MGGAC gives Ca₂Pd₆As₃ (P-62m, #189) an electronic density of states near the Fermi level (within about 0.4 eV) of 0.315 states/eV per atom.
HSE06 gives a zinc dopant on a palladium site (11-fold site) in NbPd₅Al (P4/mmm, #123) (sublattice concentration 1/20) an electronic density of states near the Fermi level (within about 0.4 eV) of 0.451 states/eV per atom.
r2SCAN+SOC gives Sc₄Ir₇Ge₆ (Im-3m, #229) an electronic density of states near the Fermi level (within about 0.4 eV) of 0.390 states/eV per atom.
LDA predicts that a vanadium dopant on a tin site in A15 Ta₃Sn (sublattice concentration 1/8) has an electronic density of states near the Fermi level (within about 0.4 eV) of 0.965 states/eV per atom.
r2SCAN gives Co₅NiIn₂ (I4/mmm, #139) an electronic density of states near the Fermi level (within about 0.4 eV) of 0.827 states/eV per atom, a spin polarisation in the vicinity of the Fermi level of -58.17 % and a max. atomic spin moment ms of 1.782 μB.
SOGGA predicts that Mo₂PtAl₉ (R3, #146) has an electronic density of states near the Fermi level (within about 0.4 eV) of 0.397 states/eV per atom.
HSE06 predicts that Ge substituting for Ir in NbIr (P4/mmm) (1 in 16) has an electronic density of states near the Fermi level (within about 0.4 eV) of 0.576 states/eV per atom.
r2SCAN+SOC gives a zirconium dopant on a scandium site in Ca₂ScPd₃As₄ (P-4m2, #115) (sublattice concentration 1/4) an electronic density of states near the Fermi level (within about 0.4 eV) of 0.344 states/eV per atom.
HISS gives Fe₂Co₃NiPd₂ (P-1, #2) an electronic density of states near the Fermi level (within about 0.4 eV) of 0.257 states/eV per atom, a spin polarisation in the vicinity of the Fermi level of -18.59 % and a max. atomic spin moment ms of 3.247 μB.
optB86b-vdW predicts that a nickel dopant on a ruthenium site in marcasite-type RuN₂ (sublattice concentration 1/8) has an electronic density of states near the Fermi level (within about 0.4 eV) of 0.462 states/eV per atom.
HSE06 predicts that a cadmium dopant on a silver site in PtAgF₄ (Fmmm, #69) (sublattice concentration 1/4) (remark: doubtful: it relaxed to a cell whose proportions differ from the given one's by over 8%) has an electronic density of states near the Fermi level (within about 0.4 eV) of 0.229 states/eV per atom.
SG4 predicts that Ba₄Nb₃O₁₀ (I4/mmm, #139) has an electronic density of states near the Fermi level (within about 0.4 eV) of 0.270 states/eV per atom.
r2SCAN gives a neutral Si vacancy (site 7 of 7) in Si7C3Ge4 (Cm) (42-atom cell) an electronic density of states near the Fermi level (within about 0.4 eV) of 0.168 states/eV per atom.
HSE06+D3(BJ) gives a neutral vacant selenium site (site 2 of 3) in TiSn₃S₅Se₃ (P1, #1) (supercell of 24 atoms) an electronic density of states near the Fermi level (within about 0.4 eV) of 0.102 states/eV per atom.
r2SCAN+SOC gives a neutral Sn vacancy (site 1 of 3) in Rh6BSn4 (P63/mmc) (44-atom cell) an electronic density of states near the Fermi level (within about 0.4 eV) of 0.417 states/eV per atom.
WC gives a silver dopant on an iridium site in IrAl₆Si₂ (P31m, #157) (sublattice concentration 1/6) (remark: doubtful) an electronic density of states near the Fermi level (within about 0.4 eV) of 0.280 states/eV per atom.
r2SCAN predicts that a zirconium dopant on a platinum site in Cu3Au-type TiPt₃ (16.7% Zr substitution) has an electronic density of states near the Fermi level (within about 0.4 eV) of 0.710 states/eV per atom.
MS-PBEl gives CaAl₄ (Fmmm, #69) an electronic density of states near the Fermi level (within about 0.4 eV) of 0.324 states/eV per atom.
vdW-DF2 predicts that Hf₃Ta₂NbC₆ (P-3m1, #164) has an electronic density of states near the Fermi level (within about 0.4 eV) of 0.305 states/eV per atom.
r2SCAN predicts that neutral interstitial bismuth in Ba₃Bi₄O₁₂ (Im-3, #204) (supercell of 38 atoms) has an electronic density of states near the Fermi level (within about 0.4 eV) of 0.071 states/eV per atom.
vdW-DF3-opt2 predicts that zincblende FeN has an electronic density of states near the Fermi level (within about 0.4 eV) of 0.700 states/eV per atom.
r2SCAN+SOC gives Hf4Zr3C2N5 (I4mm) an electronic density of states near the Fermi level (within about 0.4 eV) of 0.262 states/eV per atom.
r2SCAN+rVV10 gives Pd substituting for Ag (next to 12 Ag) in Ag3Cu2 (P4/mmm) (1 in 24) an electronic density of states near the Fermi level (within about 0.4 eV) of 0.273 states/eV per atom.
r2SCAN+rVV10 predicts that a scandium dopant on a chromium site in AlB2-type CrB₂ (sublattice concentration 1/8) has an electronic density of states near the Fermi level (within about 0.4 eV) of 0.357 states/eV per atom, a spin polarisation in the vicinity of the Fermi level of 58.73 %, a total spin moment ms of the cell of 13.31 μB and a max. atomic spin moment ms of 2.028 μB.